Calculated properties

* AuRbI2 (I-42d): PBE E_f -0.76 eV atom⁻¹
* Ga6Zn4Cd2Sr3 (I4/mmm): r2SCAN E_f -0.41 eV atom⁻¹
* YCa2H7 (P-3m1): r²SCANh E_f -0.59 eV atom⁻¹
* Y2Ca3Sb4 (P-3m1): r2SCAN E_f -1.11 eV atom⁻¹
* CeIrGe (Pnma): r2SCAN E_f -0.93 eV atom⁻¹
* Pb2Rb2O3 (R32): r²SCAN+rVV10 E_f -1.40 eV atom⁻¹
* GeC3F (P-3m1): r²SCAN+rVV10 E_f -0.55 eV atom⁻¹
* NaGdO2 (R-3m): PBE E_f -2.70 eV atom⁻¹
* Mg2Mn2CrO8 (C2/m): r²SCAN+U E_f -2.19 eV atom⁻¹
* Mn3O4 (I4_1/amd): r²SCAN+U E_f -2.06 eV atom⁻¹ [experimental value: formation enthalpy = -1387.8 kJ/mol (298 K)]
* Hf4SnB2Te (P-6m2): r2SCAN E_f -0.73 eV atom⁻¹
* MoHgBa2O6 (R-3): r2SCAN E_f -2.29 eV atom⁻¹